First-principles data

[PW91] Ag2Y (100) surface in #139, 5.4 Å thick (remark: doubtful: it includes the strain energy of another functional's geometry): surface energy per unit area = 1.25 J/m2
[PBEsol] WTaO4 (010) surface in #65, 10.7 Å thick: work function φ = 4.75 eV
[PBE] NbHf5N6 in #12 (remark: doubtful: it includes the strain energy of another functional's geometry): formation enthalpy = -1.78 eV per atom
[r²SCAN+D3(BJ)] BiSbS2I2 in Pmn21, sheet, 2 layers: electron affinity (EA) = 3.94 eV
[SevenNet-0 (machine-learned potential)] ordered Sc0.5In0.5N (110) surface in #123, 9.1 Å thick: surface energy per unit area = 0.77 J/m2
[revPBE] SnSiS2Se2 in P1 (remark: doubtful): orientationally averaged effective hole mass (harmonic average) = 0.703 m₀
[r2SCAN] PdSn4 in Ccce, (110) surface, 8.4 Å film: work function φ = 4.32 eV
[PBEsol] ordered Zn0.5Cd0.5Te in #115: density ρ = 5.854 g cm⁻³, mean nearest-neighbour distance = 2.678 angstrom, mean bond length at the Zn site for 4-fold coordination = 2.642 angstrom, mean bond length at the Cd site for 4-fold coordination = 2.785 angstrom